Q: What does HSE06 give for the (001) ScBiO4 surface (P2/c) (thickness t = 8.0 Å)?
A: The surface energy is 1.29 J/m2.

Task: estimate the AM05 result for the (110) TiTaW2 surface (F-43m) (thickness t = 4.5 Å) (remark: doubtful: it includes the strain energy of another functional's geometry).
Answer: surface energy 2.96 J/m2

Task: estimate the r2SCAN result for the (100) LaCoGe3 surface (I4mm) (thickness t = 6.5 Å).
Answer: surface energy 1.07 J/m2

Q: What does r2SCAN give for the (010) SrZnSn2 surface (P21/m) (thickness t = 11.3 Å) (remark: doubtful: the reference from which the result counts may be unsound)?
A: The surface energy is 0.61 J/m2.